DFT results

TaNb2N3 (space group Cmcm), Cmcm atomic arrangement with 56% mixed pairs by MACE-MPA-0 (machine-learned potential) → volume 11 Å³ per atom
SnSi5C6 (space group P3m1), -1.2% biaxial strain in the (10-10) plane by GFN1-xTB (tight binding) → theoretical smallest direct gap 2.497 eV
Fe2CoPt (space group Pmm2), +0.8% (001) biaxial strain by PBE → longest distance from Co to its first shell of neighbours 2.949 Å
ordered SrZr0.5Hf0.5O3 (space group P4mm) by PBEsol → volume 14 Å³ per atom
PdSeO4 (space group C2/c) by SevenNet-l3i5 (machine-learned potential) → volume 17 Å³ per atom
Sc2YN3 (space group C2/m) by LAK → volume 13 Å³ per atom
alpha-cristobalite SiO2 (space group P41212), +2% uniaxial strain along [110] by PBE → static dielectric constant 4; vs experiment: unstrained SiO2 (cristobalite, P41212): static permittivity = 3.81 (ceramic, microwave frequency)
ordered AlP0.5As0.5 (space group R3m), uniaxial strain ∥ [11-20]: +0.75% by SevenNet-l3i5+D3(BJ) (machine-learned potential) → volume 21 Å³ per atom
Na3CuO3 (space group P42/mnm), -1.5% (110) biaxial strain by PBEsol → strain normal to the (110) plane 0.868 %
ZnSnNAs (space group R3m) by PBEsol → density 6.049 g/cm³, mean distance to the nearest neighbour 2.161 Å, lattice constant a 3.726 Å, lattice constant c 18.70 Å, mean distance from the Zn site to its first shell of neighbours 2.017 Å
ordered Sn0.125Si0.375Ge0.5 (space group P-4m2) by PW91 → formation energy 0.1 eV per atom
Na3BrI2 (space group P-3m1), +2% (0001) biaxial strain by PBEsol → volume 31 Å³ per atom
Mg3Al2N4 (space group C2/c), +3% (100) biaxial strain by PBE → hole mass (harmonic mean over directions) 0.675 m_e, energy relative to the unstrained cell 13.33 meV/atom, mean in-plane stress, positive in tension 6.185 GPa
FePtNi6 (space group Pmm2) by LDA (VWN) → density of states within about 0.2 eV of the Fermi level 1.331 states/eV per atom, spin polarisation near the Fermi level -70.85 %, largest spin moment on one atom 2.891 μB
stannite Cu2CdSnSe4 (space group I-42m) by HSE06 → theoretical smallest direct gap 0.609 eV; vs experiment: band gap = 0.94 eV (stannite, 300 K, direct, average or recommended value)
PbSiCSn (space group P3m1) by PBE → lattice constant a 3.476 Å, lattice constant c 8.634 Å, density 6.728 g/cm³, mean distance to the nearest neighbour 2.251 Å
Nb2WVO8 (space group C2/m) by revPBE (remark: not the ground state; doubtful: it includes the strain energy of another functional's geometry) → formation energy -2.3 eV per atom
CuAgB2H8 (space group P3m1) by PBEsol → formation energy 0.1 eV per atom
cubic RbNiF3 (space group Pm-3m) by PBE+U → largest spin moment on one atom 1.858 μB
Si5C3Ge2 (space group Cm), under uniaxial strain of +3.6% in the [001] direction, other dimensions fixed by PBEsol (remark: doubtful) → energy relative to the unstrained cell 13.21 meV/atom
Ta3Nb3CN5 (space group Cm) by PBEsol → lattice constant a 12.13 Å, lattice constant b 2.974 Å, lattice constant c 7.531 Å, density 11.89 g/cm³, mean distance to the nearest neighbour 2.186 Å, β of the conventional cell 111.8 °
HfSiS (space group P4/nmm) by PBEsol (remark: without LO-TO splitting) → highest zone-center phonon 376 cm⁻¹
Cd6SSe2Te3 (space group P3m1) by PET-OMat-S (machine-learned potential) → volume 32 Å³ per atom
MoCo (space group P-6m2) by r2SCAN → magnetic moment 0.4 μB per atom